| crystal | system | functional | remark | Ea,fwd [eV] | energy of the transition state relative to the final state [eV] |
|---|---|---|---|---|---|
| •Ga≡N3 defect near the interface of Si3N4 on polar-face Al0.25Ga0.75N | 0.6 Å into the Al0.25Ga0.75N from interface 1, the metal face, (0001), of Al0.25Ga0.75N against Si3N4, total charge 0, reaction: among the atoms of Ga• + HF, a step that breaks Al-H and N-H and forms H-H | RPBE | one path at one site in one model; a more direct path may be much lower; a carrier stays in the bands, so the reacting atoms have another charge; not checked against measurements | 0.84 | 0.04 |